* 4-atom platinum cluster on the (111) surface of platinum, lowest form found, unreacted with the surface: PBEsol (remark: the same calculation in r2SCAN+rVV10 missed its lab check; the program warned about an electronic state) binding energy per atom against free atoms (positive if bound) 5.45 eV